Calculated properties

At the r2SCAN level, the (110) surface of V2C (Pbcn) shows a work function of 3.11 eV.
At the r2SCAN level, the (110) face of Ni-Rh-Al compound NiRhAl2 (P4/mmm, no. 123) (NM calculation) shows a work function of 4.83 eV.